Simulation summary

compound & symmetry & system & method & remark & result \\
\hline
Mo3Si & Pm-3n & randomly placed Cl atoms on Mo sites, 6.2 per 100 lattice sites, or 8% of the Mo sites & PBEsol & many defects may have changed form on relaxing & r.m.s. atomic displacement √⟨u²⟩ relative to the lattice sites 0.23 Å; largest principal strain against the perfect crystal at equal volume, in any cell, uncertain by up to 2 points 1.2 % \\
InGaZnO4 (R3m) with Y on 6.25% of the In sites (7.7×10²⁰ cm⁻³) & - & crystal with Ga and Zn in separate layers, periodic array of neutral dopants, at the undoped r2SCAN lattice, no spin-orbit coupling & LAK on r2SCAN geometries & not checked against measurements & v_doped/v_undoped (conduction band velocity, supercell folding corrected, at the filling level for one electron per dopant) 1.01; unfolded CB spectral weight at EF assuming 1 e⁻ per dopant 97 %; Y character of the conduction band at the Fermi level corresponding to one electron per dopant 0.4 %; pre-doping CB weight on the replaced atom at EF for 1 e⁻ per dopant 1.8 % \\
amorphous Ga2O3 & - & Ga atom (bonded to 4 O; to 5 O without the defect; 2.38 Å from the defect) at an O vacancy (charge +2; the missing O was bonded to 3 Ga; nearest metals Ga at 1.9 Å, Ga at 2.1 Å, Ga at 2.4 Å, Ga at 3.5 Å and Ga at 3.5 Å) & r2SCAN & such values missed their lab check; a learned potential made the glass & ⁷¹Ga quadrupole coupling constant (C_Q) 34.1 MHz; quadrupolar asymmetry 0.11 \\
4H-silicon carbide & - & defect pair of aluminum on the silicon site and scandium on the silicon site, 4H polytype, charge -1, spin 1/2, on the hexagonal site of Si and the quasi-cubic site of Si, about Cs symmetry, nucleus: C with 3 Si at 1.85 Å and 1 Al at 1.95 Å, 3.08 Å from the atom with the most spin, mean of 2 alike & HSE06 & - & smallest-magnitude principal value of the ¹³C hyperfine tensor 2.10 MHz; intermediate-magnitude principal value of the ¹³C hyperfine tensor 2.29 MHz; ¹³C hyperfine tensor eigenvalue with the largest absolute value 10.7 MHz; core spin-polarisation contribution to the ¹³C Fermi contact term -2.77 MHz \\